{"compound": "thermal Ru ALD on the Ru(10-15) surface with bis(cyclopentadienyl)ruthenium as precursor and O2 followed by H2 as co-reactants", "system": "doses: 10 Pa for 2 s then 100 Pa for 10 s then 100 Pa for 10 s, with 5 s purges", "method": "a mean-field microkinetic model on rev-vdW-DF2 (worse than guessing on published processes)", "remark": "this model missed its lab check; every site acts as a step edge in the model; the precursor already loosens a ligand as it lands; the model has no sink for the precursor's carbon, so any that stays limits growth; self-limited growth", "net GPC (Ru, 200 °C) [atoms/nm²]": 1.7, "net GPC (Ru, 300 °C) [atoms/nm²]": 1.8, "net GPC (Ru, 400 °C) [atoms/nm²]": 1.7}
{"compound": "Si at the Σ3 (110) twist grain boundary in bcc Mo", "system": "substituting on the most open Mo site, one solute atom per 0.84 nm²", "method": "r2SCAN", "remark": "this method missed its lab check", "E_seg relative to a substitutional site in bulk Mo (negative if bound) [eV]": 0.09}
{"compound": "F on O's site in amorphous InGaZnO4 of low density (5.53 g/cm³)", "system": "at an O site originally bonded to Ga at 1.81 Å, Ga at 1.90 Å, In at 2.14 Å", "method": "DD-PBE0", "remark": "a learned potential made the glass; not checked against measurements; one site in one model; includes a lasting rearrangement of the glass", "transition level ε(−1/+1) measured down from the CBM [eV]": -0.39}
{"compound": "a free-standing (100) film of 6 cation layers cut from polar orthorhombic (Pca21) ZrO2", "system": "polar axis c, with 1 H2O taken up on each face per 26 Å² cell", "method": "r²SCAN+rVV10", "remark": "not checked against measurements; sensitive to the arrangement of H", "abs. face-to-face vacuum-level offset [eV]": 0.00, "ionisation energy minus that of the adsorbate-free film (taken from the bulk valence band edge, mean of both sides) [eV]": -0.61}
{"compound": "α-quartz SiO2", "space_group": "P3221, trigonal", "system": "B_Si-N_O associate, charge 0, spin 1, about C1 symmetry, nucleus: O with 1 B at 1.42 Å and 1 Si at 1.60 Å, 2.43 Å from the atom with the most spin", "method": "r²SCAN on HSE06 geometries", "remark": "the ground state is unsure; HSE06, which gave the structure, may spread the hole too far; in a test radical the isotropic part was over 25% off the all-electron value", "¹⁷O A_iso [MHz]": -5.54, "¹⁷O dipolar hyperfine coupling T (A∥ = a_iso + 2T) [MHz]": -3.44}
{"compound": "diamond cubic Si", "space_group": "Fd-3m, cubic", "system": "Zn_Si-F_i associate, charge 0, spin 1/2, about Cs symmetry, nucleus: F with 1 Si at 1.65 Å and 1 Zn at 2.07 Å, part of the defect, 2.89 Å from the atom with the most spin", "method": "r²SCAN on HSE06 geometries", "integrated spin magnetization in the atom's Voronoi volume [electrons]": 0.017}
{"compound": "bare m-HfO2(-111) surface", "system": "C atom (in C3H9Si; bonded to 3 H and Si; one of 3 alike) of the adsorbed product of the step SiMe3Cl → SiMe3* + Cl*, adsorbate coverage of 0.76 per nm²", "method": "HSE06 ΔSCF on r²SCAN+rVV10 geometries", "remark": "not checked against measurements; the product may have lower forms", "ΔE_B(C 1s) relative to C bound to one Si and 3 H in gaseous (CH3)3SiCl [eV]": -1.05}